At the derived from the Bethe-Salpeter equation (on r2SCAN's bands, from G0W0's gap), with any spin-orbit correction level, sodium orthotantalate (C2/c, #15) (gap: G0W0) shows a spin-orbit-corrected transition energy of the lowest dipole-allowed exciton of 5.76 eV.

At the derived from HSE06, and from the Bethe-Salpeter equation (on r2SCAN's bands, from G0W0's gap), with any spin-orbit correction level, Ba4YBi2TaO12 (Cm, #8) shows a spin-orbit-corrected transition energy of the lowest dipole-allowed exciton of 2.19 eV.

According to derived from HSE06+D3, and from the Bethe-Salpeter equation (on r2SCAN's bands, from G0W0's gap), with any spin-orbit correction, ZrTi3O8 (I-42d) (gap: G0W0) has a spin-orbit-corrected transition energy of the lowest dipole-allowed exciton of 4.02 eV.

At the derived from HSE06, and from the Bethe-Salpeter equation (on r2SCAN's bands, from G0W0's gap), with any spin-orbit correction level, pyrochlore scandium pyrosilicate (Fd-3m, #227) (gap: G0W0) shows a spin-orbit-corrected transition energy of the lowest dipole-allowed exciton of 6.03 eV.